Computed values

rev-vdW-DF2 predicts that an ordered monolayer of the alcohol C12H26O (R-OH → RO* + ½ H2, R = dodecyl) on pristine RuAl(110) (3.99 × 10¹⁴ molecules/cm², 1 per cell) (remark: this kind of calculation missed its lab check; r2SCAN+rVV10's magnetism here may be an artefact; such tilts were far too large) has a tail tilt angle θ from the surface normal of 45 degrees. rev-vdW-DF2 gives an ordered monolayer of the amine C18H39N (R-NH2 → RNH2*, R = octadecyl) on clean Ta(110) single-crystal surface (4.35 × 10¹⁴ molecules/cm², 1 per cell) (remark: this kind of calculation missed its lab check; such tilts were far too large) a tail tilt angle θ from the surface normal of 36 degrees.